DFT results

## a shorted capacitor of wurtzite AlN (0001) between Ru(0001) electrodes, 8 cation planes thick, hcp Ru strained to fit the film, abrupt single-domain model, with 1 N added for each outermost cation at its top interface, polarized away from the top interface
TASK on r2SCAN+rVV10 geometries results
remark: the same calculation in HSE06 missed its lab check
Φ_n (P pointing away from the interface): 4.21 eV
electron barrier Φ_e at the interface with positive bound polarization charge: 4.04 eV
hole Schottky barrier height with polarization pointing away from the interface: 1.80 eV
depth of the valence-band maximum below the electrode Fermi level (P toward the interface): 1.97 eV

## short-circuited Pt/o-Hf0.5Zr0.5O2/Pt heterostructure (polar Pca2_1 phase, all layers (111)-oriented), 10 cation planes thick, ordered alloy, fcc Pt strained to fit the film, abrupt single-domain model, polarization counted from cubic fluorite
RPBE on r2SCAN+rVV10 geometries results
remark: the same calculation in HSE06 missed its lab check; an electrode reconstructed
Φ_n (P pointing away from the interface): 2.19 eV
electron barrier Φ_e at the interface with positive bound polarization charge: 2.16 eV
hole Schottky barrier height with polarization pointing away from the interface: 1.95 eV
depth of the valence-band maximum below the electrode Fermi level (P toward the interface): 1.97 eV

## short-circuited W(110)/Hf0.5Zr0.5O2(001)/W(110) capacitor with a polar Pca2_1 film, 8 cation planes thick, ordered alloy, bcc W strained to fit the film, abrupt single-domain model, polarization counted from cubic fluorite, with Ru in place of the metal of the electrode's first plane at its top interface, polarized away from the top interface
PBEsol with a finer k-mesh on r2SCAN+rVV10 geometries results
remark: the same calculation in HSE06 missed its lab check
Φ_n (P pointing away from the interface): 1.69 eV
electron barrier Φ_e at the interface with positive bound polarization charge: 1.76 eV
hole Schottky barrier height with polarization pointing away from the interface: 2.35 eV
depth of the valence-band maximum below the electrode Fermi level (P toward the interface): 2.28 eV

## polar Pca2_1 Hf0.5Zr0.5O2(001) slab between the O faces of two RuO2(100) electrodes shorted together, 8 cation planes thick, ordered alloy, rutile RuO2 strained to fit the film, abrupt single-domain model, polarization counted from cubic fluorite, with 1/2 O removed for each outermost cation at its top interface, polarized away from the top interface
r2SCAN+rVV10 results
remark: the same calculation in HSE06 missed its lab check; sensitive to spin
Φ_n (P pointing away from the interface): 2.17 eV
electron barrier Φ_e at the interface with positive bound polarization charge: 1.80 eV
hole Schottky barrier height with polarization pointing away from the interface: 2.42 eV
depth of the valence-band maximum below the electrode Fermi level (P toward the interface): 2.79 eV